Calculated properties

| compound | case | theory | remark | result |
|---|---|---|---|---|
| bare ruthenium(0001) | reaction Ru(tmm)(CO)3 → Ru(tmm)(CO)2* + CO* (Ru(tmm)(CO)3 = tricarbonyl(trimethylenemethane)ruthenium) at a full inhibitor layer of 1,2,4-triazole (bound by triazole → C2H3N3*; 3.8 per nm²), less one molecule per cell,, lateral cell area: 1.57 nm² | r2SCAN+rVV10 | the inhibitors move aside, over an unknown barrier | shorter reacting Ru-C distance at the transition state 1.88 Å; longer of the two Ru-C distances involved in the reaction at the transition state 2.56 Å; d(Ru–Ru) of the reacting atoms at the TS 2.78 Å |
| bare copper(111) | reaction Ru(dmbd)(CO)3 → Ru(dmbd)(CO)2* + CO* (Ru(dmbd)(CO)3 = tricarbonyl(2,3-dimethylbutadiene)ruthenium) at a full inhibitor layer of 3-hexyne (bound by hexyne → C6H9* + ½ H2; 2.7 per nm²), less one molecule per cell,, lateral cell area: 1.48 nm² | r2SCAN+rVV10 | the inhibitors move aside, over an unknown barrier | Ru–C distance between the reacting atoms in the transition state 2.39 Å; Ru–Cu distance between the reacting atoms in the transition state 2.68 Å; C–Cu distance between the reacting atoms in the transition state 1.91 Å |
| bare molybdenum(110) | reaction Ru(tmm)(CO)3 → Ru(tmm)(CO)2* + CO* (Ru(tmm)(CO)3 = tricarbonyl(trimethylenemethane)ruthenium) at a full inhibitor layer of acetylacetone (enol) (bound by Hacac → C5H7O2* + ½ H2; 3.3 per nm²), lateral cell area: 1.54 nm² | r2SCAN+rVV10 | an unconfirmed saddle | Ru–C distance between the reacting atoms in the transition state 3.00 Å; C–Mo distance between the reacting atoms in the transition state 2.57 Å |
| bare tungsten(110) | reaction Ru(tmm)(CO)3 → Ru(tmm)(CO)2* + CO* (Ru(tmm)(CO)3 = tricarbonyl(trimethylenemethane)ruthenium) at a full inhibitor layer of trimethoxy(propyl)silane (bound by Si(nPr)(OMe)3 → SiC5H13O2* + CH2O* + ½ H2; 2.0 per nm²), lateral cell area: 1.48 nm² | r2SCAN+rVV10 | other bonds change too; the inhibitors move aside, over an unknown barrier | Ru–C distance between the reacting atoms in the transition state 2.59 Å; Ru–W distance between the reacting atoms in the transition state 2.92 Å; C–W distance between the reacting atoms in the transition state 1.98 Å |